Simulation summary

## Sn2Ni2ZrSc(001) surface (P-4m2)
PET-MAD, on structures that it relaxed and DFT didn't results
remark: on the Ni side of (001), nearest to Ni
CH4 dissociation final-state energy EFS (adjacent fragments, ML potential energies and geometries): -0.52 eV

## NiAsP(110) surface (Pmn21)
PET-MAD, on structures that it relaxed and DFT didn't results
remark: on (110), nearest to Ni and P
CH4 dissociation final-state energy EFS (adjacent fragments, ML potential energies and geometries): 0.27 eV